DFT results

r²SCAN+rVV10 predicts that a freestanding (100)-oriented monoclinic HfO2 (P21/c) thin film with a thickness of 6 cation layers (with 2 HCl taken up on each face per 27 Å² cell) (remark: not checked against measurements) has a mean bond length of Cl bound to 1 cation (at the surface) of 2.39 Å, a mean Bader charge of Cl bound to 1 cation (at the surface) of -0.63 e, a mean bond length of O bound to 4 cations (at the surface) of 2.17 Å, a mean Bader charge of O bound to 4 cations (at the surface) of -1.34 e, a mean bond length of OH bound to 2 cations (at the surface) of 2.14 Å and a mean Bader charge of OH bound to 2 cations (at the surface) of -0.66 e.
r²SCAN+rVV10 gives a freestanding (-111)-oriented monoclinic ZrO2 (P21/c) thin film with a thickness of 5 cation layers (with 3 HCl taken up on each face per 44 Å² cell) (remark: not checked against measurements) a mean bond length of Cl bound to 1 cation (at the surface) of 2.56 Å, a mean Bader charge of Cl bound to 1 cation (at the surface) of -0.67 e, a mean bond length of Cl bound to 2 cations (at the surface) of 2.57 Å, a mean Bader charge of Cl bound to 2 cations (at the surface) of -0.65 e, a mean bond length of O bound to 3 cations (at the surface) of 2.08 Å and a mean Bader charge of O bound to 3 cations (at the surface) of -1.29 e.
r²SCAN+rVV10 predicts that a free-standing rutile (P42/mnm) SnO2(110) slab with 4 cation layers (2×1 cell, with 2 HCl taken up on each face per 43 Å² cell) (remark: not checked against measurements) has a mean bond length of Cl bound to 1 cation (at the surface) of 2.39 Å, a mean Bader charge of Cl bound to 1 cation (at the surface) of -0.58 e, a mean bond length of O bound to 3 cations (at the surface) of 2.06 Å, a mean Bader charge of O bound to 3 cations (at the surface) of -1.30 e, a mean bond length of OH bound to 2 cations (at the surface) of 2.11 Å and a mean Bader charge of OH bound to 2 cations (at the surface) of -0.63 e.
r²SCAN+rVV10 predicts that a free-standing Hf0.5Zr0.5O2 slab (parent phase: polar orthorhombic Pca21, orientation: (111), cation layers: 5) (polar axis c, Hf and Zr in alternate planes, with 1 HCl taken up on each face per 45 Å² cell) (remark: not checked against measurements) has a mean bond length of Cl bound to 1 cation (at the polarization's negative face) of 2.47 Å, a mean Bader charge of Cl bound to 1 cation (at the polarization's negative face) of -0.67 e, a mean bond length of O bound to 2 cations (at the polarization's negative face) of 1.99 Å, a mean Bader charge of O bound to 2 cations (at the polarization's negative face) of -1.25 e, a mean bond length of O bound to 3 cations (at the polarization's negative face) of 2.13 Å and a mean Bader charge of O bound to 3 cations (at the polarization's negative face) of -1.32 e.